[SevenNet-l3i5 (machine-learned potential)] SrMnP (space group P4/nmm, no. 129), 4.5 GPa (remark: doubtful: it relaxed to a cell whose proportions differ from the given one's by over 8%): volume per atom = 19.6 Å³ per atom